formula; space group; case; theory; remark; result
Sc3Hf2ZrRu3Ir3; Imm2; -1.5% biaxial strain in the (010) plane; DFT-r2SCAN; -; "lattice parameter a 4.500 Å; unit cell dimension b 13.87 Å; length of lattice vector c 6.353 Å; volumetric mass density 12.25 g/cm3; mean NN distance 2.752 Å; shortest Sc–neighbor distance in the first coordination shell 2.748 Å"
Sr4CdS5; I4/m; -; MS-PBEl; doubtful: it includes the strain energy of another functional's geometry; ΔEf -1.83 eV atom⁻¹
CH3SiNO; Pnma; pressurized to 6 GPa; DD-r2SCANH; -; calculated energy gap 8.32 eV
TiRhCoGa; I-4m2; -; DFT-PBEsol; -; cell volume per atom 13.0 Å^3/atom
MgSbSe3; R-3; -; DFT (LDA); -; effective mass of electrons 0.48 m_e
ordered SnTe0.25S1.75; P3m1; -; DFT (LDA); -; lowest ω_opt(Γ) (< 0 if imaginary) 67.40 cm-1
Mg3Cu2Cd2P4; P-3m1; at the lattice parameters of Mg3Cu2Zn2P4; DFT-HSE06; -; calculated energy gap 0.00 eV
InGaAlTe3; Cm; -; rev-vdW-DF2; -; calculated energy gap 0.96 eV
Mg2ZrNi4Ge; P4/mmm; at the lattice parameters of Mg2ZrRh4Ge; SOGGA; -; mean density of states in a window of roughly ±0.2 eV centred on EF 0.699 states/eV per atom
BaCu2Ga5; Immm; -; DFT-HSE06; -; mean density of states in a window of roughly ±0.2 eV centred on EF 0.279 states/eV per atom
CO2; Pa-3; under uniaxial strain of +3% in the [110] direction, other dimensions fixed; rev-vdW-DF2; -; "strain energy per atom -0.124 meV/atom; uniaxial normal stress (compression negative) 0.424 GPa"
Sr3Sb2O8; R-3m; -; MACE-MPA-0 (machine-learned potential); -; cell volume per atom 16.4 Å^3/atom
La2CdPtO6; R-3; ε_[1-100] = -2.4%, uniaxial; DFT-HSE06; -; cell volume per atom 13.7 Å^3/atom
ordered Cd0.2Mg0.8Se0.3S0.1Te0.6; Pm; -; PET-OMAD-S (machine-learned potential); -; "shear modulus (VRH average) 12.52 GPa; Hill Young's modulus EH 33.97 GPa; ν_VRH 0.357; longitudinal wave speed cL in a polycrystal 3.745 km/s; vt (polycrystal) 1.768 km/s; elastic-constant Debye temperature TD 190.3 K"
C6H4ClNO; P21; -1% equibiaxial strain in (100); r2SCAN+D3(BJ); -; "mh* (harmonic average over directions) 2.932 m_e; strain energy per atom 0.139 meV/atom; average in-plane stress (tensile positive) -0.188 GPa"
ordered CaAuGa1.5Al0.5; Cm; pressurized to 4 GPa; DFT-r2SCAN; -; cell volume per atom 18.7 Å^3/atom
Ni2AuZn; P4/mmm; pressurized to 7.5 GPa; DFT-HSE06; doubtful: the cell isn't fully relaxed; calculated energy gap 0.00 eV
Fe2Co; I4/mmm; -; DFT-r2SCAN; -; total magnetic moment per atom 2.48 Bohr magnetons per atom
KLiAuAs; R3m; at the lattice parameters of KLiTlAs; DFT-PBEsol; -; "mean density of states in a window of roughly ±0.2 eV centred on EF 0.163 states/eV per atom; average Fermi velocity 5.045 10⁵ m/s"
CaSb4; P21/c; -; DFT-r2SCAN; -; cell volume per atom 36.6 Å^3/atom
RbLaO2; R-3m; -; DFT (LDA); -; "average high-frequency dielectric constant 3.835; orientationally averaged refractive index in the long-wavelength limit 1.958; linear birefringence (e-ray index minus o-ray index) -0.159"
Sr3SiO; Pnma; [010], [001] shear strain component = +4.5%; PET-OMAD-S (machine-learned potential); -; "strain energy per atom 5.530 meV/atom; shear stress τ 1.553 GPa"
YHgPb; P63mc; -; DFT-r2SCAN; -; ΔEf -0.40 eV atom⁻¹
Cu3Si2GeP6; C2; -; DFT-r2SCAN; -; "volumetric mass density 3.911 g/cm3; mean NN distance 2.262 Å; lattice parameter a 12.33 Å; unit cell dimension b 5.046 Å; length of lattice vector c 7.553 Å; ∠(a, c) of the conventional cell 114.1 degrees"